Computed values

crystal	system	functional	remark	result
bare Ru(0001)	reaction HfCp(NMe2)3 → Hf(C5H5)(NMe2)2* + NMe2* (HfCp(NMe2)3 = (cyclopentadienyl)tris(dimethylamido)hafnium) at a full inhibitor layer of methanesulfonic acid (bound by MeSO3H → CH3SO3* + ½ H2; 5.7 per nm²), 1.57 nm² cell	r2SCAN+rVV10	not checked against measurements; a structure isn't fully relaxed; an inhibitor lifts off the surface, over an unknown barrier; from a constrained structure, not a true saddle; includes a rearrangement of the surface; the inhibitors move aside, over an unknown barrier	transition-state energy (relative to the separated reactants) 4.00 eV; activation barrier (from the adsorbed state) 4.76 eV; shift of the transition-state energy by the inhibitor (inhibited less uninhibited surface, each at its best site) 6.48 eV
amorphous Si$_3$N$_4$, surface groups: 4.3 NH$_2$/nm² + 4.3 NH/nm²	reaction N-H* + HfCl4 → N-HfCl3* + HCl at a full inhibitor layer of pivalic acid (bound by tBuCOOH + NH2* → C5H9O2* + NH3; 3.4 per nm²), 1.16 nm² of surface per supercell	ωB97M-V//r2SCAN+rVV10	not checked against measurements; from a constrained structure, not a true saddle; its edge-sharing tetrahedra may be unusually reactive; one patch of a glass that a learned potential made; the slab has a lower form	transition-state energy (relative to the separated reactants) 2.81 eV; activation barrier (from the adsorbed state) 3.25 eV; shift of the transition-state energy by the inhibitor (inhibited less uninhibited surface, each at its best site) 4.13 eV
clean W(110)	reaction C5HF6O2* + H2 → Hhfac + H* at a full inhibitor layer of hexafluoroacetylacetone (enol) (bound by Hhfac → C5HO2F6* + ½ H2; 2.0 per nm²), 1.48 nm² of surface per supercell	rev-vdW-DF2//r2SCAN+rVV10	r2SCAN+rVV10 missed its lab check on layers' densities and losses	transition-state energy (relative to the separated reactants) 0.77 eV; largest barrier from a minimum on the path itself 2.05 eV; reaction energy (from the separated reactants to the adsorbed products) 0.32 eV; reaction energy (from the separated reactants to the separated products) 3.14 eV; desorption energy of the gaseous product 2.83 eV
amorphous SiO$_2$ film surface with an areal OH density of 4.1/nm²	reaction O-H* + MoCl5 → O-MoCl4* + HCl at a full inhibitor layer of phenylphosphonic acid (bound by PhPO3H2 + OH* → PC6H6O3* + H2O; 3.4 per nm²), 1.45 nm² of surface per supercell	rev-vdW-DF2//r2SCAN+rVV10	not checked against measurements; from a constrained structure, not a true saddle; one patch of a glass that a learned potential made; the slab has a lower form	transition-state energy (relative to the separated reactants) 3.93 eV; activation barrier (from the adsorbed state) 4.47 eV; shift of the transition-state energy by the inhibitor (inhibited less uninhibited surface, each at its best site) 4.24 eV
amorphous Al2O3 with 7.2 OH per nm²	reaction O-H* + Mo(NMe2)4 → O-Mo(NMe2)3* + HNMe2 (Mo(NMe2)4 = tetrakis(dimethylamido)molybdenum), 1.11 nm² cell	rev-vdW-DF2//r2SCAN+rVV10	r2SCAN+rVV10 missed its lab check on barriers; a lower path may exist; a structure isn't fully relaxed; one patch of a glass that a learned potential made; the slab has a lower form	transition-state energy (relative to the separated reactants) -0.90 eV
amorphous HfO$_2$ film surface with an areal OH density of 6.7/nm²	reaction [C4H4N]* + Hf(NMe2)4 → NMe2* + [C4H4N]Hf(NMe2)3 (Hf(NMe2)4 = tetrakis(dimethylamido)hafnium) at a full inhibitor layer of pyrrole (bound by pyrrole + OH* → C4H4N* + H2O; 3.3 per nm²), less one molecule per cell,, 1.19 nm² of surface per supercell	optB88-vdW//r2SCAN+rVV10	not checked against measurements; from a constrained structure, not a true saddle; one patch of a glass that a learned potential made; the products lie above the transition state	transition-state energy (relative to the separated reactants) -0.70 eV
clean Cu(111)	reaction [C4H9S]* + Hf(MeCp)2Me(OMe) → Me* + [C4H9S]Hf(MeCp)2(OMe) (Hf(MeCp)2Me(OMe) = methoxo(methyl)bis(methylcyclopentadienyl)hafnium) at a full inhibitor layer of butanethiol (bound by BuSH → C4H9S* + ½ H2; 6.1 per nm²), less one molecule per cell,, 1.48 nm² of surface per supercell	rev-vdW-DF2//r2SCAN+rVV10	not checked against measurements; from a constrained structure, not a true saddle	transition-state energy (relative to the separated reactants) 3.89 eV; activation barrier (from the adsorbed state) 4.48 eV
pristine (100) surface of TiN	reaction MoF6 → MoF6* (between the inhibitors) at a full inhibitor layer of aniline (bound by aniline → C6H6N* + ½ H2; 4.5 per nm²), 1.78 nm² of surface per supercell	rev-vdW-DF2//r2SCAN+rVV10	not checked against measurements; the top may be a constrained point on the way into the layer	transition-state energy (relative to the separated reactants) 0.81 eV
clean Mo(110)	reaction Mo(NtBu)2(NMe2)2 → Mo(NtBu)(NMe2)2* + NtBu* (Mo(NtBu)2(NMe2)2 = bis(tert-butylimido)bis(dimethylamido)molybdenum) at a full inhibitor layer of butanethiol (bound by BuSH → C4H9S* + ½ H2; 5.9 per nm²), less one molecule per cell,, 1.54 nm² of surface per supercell	rev-vdW-DF2//r2SCAN+rVV10	not checked against measurements; a surface atom is drawn up, over an unknown barrier; from a constrained structure, not a true saddle; its electronic state is in doubt	transition-state energy (relative to the separated reactants) 6.15 eV; activation barrier (from the adsorbed state) 6.83 eV; shift of the transition-state energy by the inhibitor (inhibited less uninhibited surface, each at its best site) 10.36 eV
amorphous Ta$_2$O$_5$ film surface with an areal OH density of 4.7/nm²	reaction Ru(tmm)(CO)3 → Ru(tmm)(CO)2* + CO (Ru(tmm)(CO)3 = tricarbonyl(trimethylenemethane)ruthenium) at a full inhibitor layer of acetylacetone (enol) (bound by Hacac + OH* → C5H7O2* + H2O; 3.1 per nm²), less one molecule per cell,, 1.27 nm² of surface per supercell	r2SCAN+rVV10	not checked against measurements; an unconfirmed saddle; one patch of a glass that a learned potential made; the slab has a lower form	transition-state energy (relative to the separated reactants) 0.79 eV; activation barrier (from the adsorbed state) 1.66 eV; shift of the transition-state energy by the inhibitor (inhibited less uninhibited surface, each at its best site) 0.10 eV
hydroxylated monoclinic ZrO$_2$ ($\bar{1}$11) surface with a bridging OH density of 4.5 nm⁻²	reaction O-H* + MoO2Cl2 → O-MoO2Cl* + HCl at a full inhibitor layer of butylphosphonic acid (bound by BuPO3H2 + OH* → PC4H10O3* + H2O; 4.5 per nm²), 1.33 nm² of surface per supercell	rev-vdW-DF2//r2SCAN+rVV10	not checked against measurements; from a constrained structure, not a true saddle; the reference layer relaxed to a lower form	transition-state energy (relative to the separated reactants) 3.12 eV; activation barrier (from the adsorbed state) 3.56 eV; shift of the transition-state energy by the inhibitor (inhibited less uninhibited surface, each at its best site) 4.83 eV
bare TiSi$_2$(001) in the C54 phase	reaction [C4H9S]* + Ru(tmm)(CO)3 → [C4H9S]Ru(tmm)(CO)2* + CO (Ru(tmm)(CO)3 = tricarbonyl(trimethylenemethane)ruthenium) at a full inhibitor layer of butanethiol (bound by BuSH → C4H9S* + H*; 5.1 per nm²), less one molecule per cell,, 1.57 nm² of surface per supercell	optB88-vdW//r2SCAN+rVV10	not checked against measurements; a higher saddle may lie on the way; an unconfirmed saddle; the slab has a lower form	transition-state energy (relative to the separated reactants) 1.09 eV; activation barrier (from the adsorbed state) 1.69 eV